Computed values

MgSc2Zr (space group #123); r2SCAN; a-axis length 3.283 angstrom; lattice constant c 8.837 angstrom